First-principles data

| formula | space group | case | functional | remark | result |
|---|---|---|---|---|---|
| Pd2InSb | P-6m2, no. 187 | Si substitutional on Sb, 1 in 8 | DFT (r2SCAN) | - | DOS within ~0.4 eV of E_F 0.458 states/eV per atom |
| TaRh(100) surface | Pmma, no. 51 | 20.4 Å film | DFT (r2SCAN) | - | E_vac − E_F 4.43 eV |
| Rb2Li4Ac2BiSb3 | Cm, no. 8 | - | SevenNet-l3i5 (machine-learned potential) | - | volume 33.5 Å³/atom |
| Ca2AgIn(110) surface | Fm-3m, no. 225 | 7.9 Å film | hybrid DFT (HSE06) | - | calculated band gap 0.00 eV |
| RbInBr2 | C2/c | - | DFT-PBEsol | - | m_e* 0.57 m₀ |
| HfNiCuIn | P-3m1, no. 164 | neutral Hf on the Cu site, 32-atom cell, from the pure elements | MACE-MPA-0 (machine-learned potential) | - | formation energy E_f 2.01 eV |
| HfZr3NbN5 | I4mm, no. 107 | - | hybrid DFT (HSE06) | doubtful: it includes the strain energy of another functional's geometry | formation energy from the elements -1.67 eV/atom |
| MgZnSe2 | Pmn21 | (100) surface, 8.2 Å film | HSEsol | - | electron affinity 3.39 eV |
| Co2ZnSi(110) surface | P4/mmm, no. 123 | 7.6 Å film | DFT (LDA) | - | DOS within ~0.2 eV of E_F 0.831 states/eV per atom |
| In4SiGeO2 | C2 | - | DFT (r2SCAN) | doubtful: the average over energy may be far from the value at the Fermi level itself, and can even change the other way | DOS within ~0.4 eV of E_F 0.124 states/eV per atom |
| BaLaF5 | C2/c, no. 15 | neutral missing F atom (3-fold site), 28-atom cell | r2SCAN+rVV10 | - | total spin moment per cell 1 μ_B; maximum site-projected spin moment 0.089 μ_B |
| HfRh6Ge3P | P-6m2, no. 187 | As substitutional on Ge, 1 in 9 | TM | doubtful: it includes the strain energy of another functional's geometry | substitutional energy 0.23 eV |